## orthorhombic Ni2Si [#62], isolated 0.92 nm thick (010) slab, number of atomic layers N = 5
DFT (r2SCAN) results
remark: not checked against measurements
excess energy with respect to bulk at 0 K: 0.316 eV per atom
excess energy per unit nominal surface area at 0 K: 2.19 J/m^2

## tetragonal Pt2Si [#139], free-standing [110] NW (diameter 0.92 nm), 24 atoms per unit cell, composition Pt16Si8
RPBE on rescaled r2SCAN geometries results
remark: not checked against measurements
excess energy with respect to bulk at 0 K: 0.569 eV per atom
excess energy per unit nominal surface area at 0 K: 1.33 J/m^2